Simulation summary

clean molybdenum (110) surface, reaction [C4H9S]* + InMe3 → Me* + [C4H9S]InMe2 (InMe3 = trimethylindium) at a full inhibitor layer of butanethiol (bound by BuSH → C4H9S* + ½ H2; 5.9 per nm²), 1.54 nm² cell, gas at 10 Pa | transition-state theory on optB88-vdW//r2SCAN+rVV10 (remark: not checked against measurements; from a constrained structure, not a true saddle; other bonds change too; the top may be a constrained point on the way into the layer; with estimated vibrations) | common logarithm of the rate coefficient for the reverse process (per second) at 250 °C 3.2
OH-terminated amorphous SiO2 (4.1 OH nm⁻²), reaction O-H* + HfCp(NMe2)3 → O-Hf(C5H5)(NMe2)2* + HNMe2 (HfCp(NMe2)3 = (cyclopentadienyl)tris(dimethylamido)hafnium) at a full inhibitor layer of bis(dimethylamino)dimethylsilane (bound by SiMe2(NMe2)2 + H* → SiC4H12N* + C2H7N; 2.1 per nm²), 1.45 nm² cell, gas at 10 Pa | transition-state theory on r2SCAN+rVV10 (remark: not checked against measurements; an unconfirmed saddle; includes a rearrangement of the surface; one patch of a glass that a learned potential made; the slab has a lower form; with estimated vibrations) | common logarithm of the rate coefficient for the reverse process (per second) at 250 °C 4.9